PBEsol ΔSCF on r²SCAN+rVV10 geometries gives a C atom (bonded to 3 H and Al, and to Ru of the surface) of intact adsorbed AlMe3 on Ru(0001)-(2×2) with 0.25 ML of O in hcp sites (coverage = 0.99/nm2) (remark: its lab check passed, but had no case like this; partly dissociated, with a bond stretched by over 18%; at best metastable, as a reacted form is lower) a C 1s core-level binding energy (CLBE, Fermi-level reference, aligned to one measured peak) of 283.61 eV.

RPBE ΔSCF on r²SCAN+rVV10 geometries gives a C atom (bonded to H, 2 C and Ru; one of 3 alike) of intact adsorbed (2,4-dimethylpentadienyl)(ethylcyclopentadienyl)ruthenium on bare RuAl(110) (coverage 1.00 per nm²) (remark: its lab check passed, but had no case like this; partly dissociated, with a bond stretched by over 18%) a C 1s core-level binding energy (CLBE, Fermi-level reference, aligned to one measured peak) of 284.09 eV.

PBEsol ΔSCF on r²SCAN+rVV10 geometries predicts that a C atom (bonded to 3 C) of intact adsorbed Pt(MeCp)Me3 on clean Si(100)-p(2×2) surface with asymmetric dimers (coverage = 0.85/nm2) (remark: its lab check passed, but had no case like this; partly dissociated, with a bond stretched by over 18%; at best metastable, as a reacted form is lower; less sure, as electrons probably drifted into a level that the hole pulls down) has an E_B(C 1s) (adsorbate-free surface E_vac = 0, calibrated to one experimental line) of 289.55 eV.

r²SCAN ΔSCF on r²SCAN+rVV10 geometries gives a C atom (in C9H24HfN3; bonded to 2 H, N and C; one of 3 alike) of the adsorbed product of the step O-H* + Hf(NEtMe)4 → O-Hf(NEtMe)3* + HNEtMe on low-cristobalite SiO2 (101) facet terminated by single silanols at 4.9/nm² (coverage = 0.61/nm2) (remark: its lab check passed, but had no case like this; the product may have lower forms) an E_B(C 1s) (adsorbate-free surface E_vac = 0, calibrated to one experimental line) of 290.81 eV.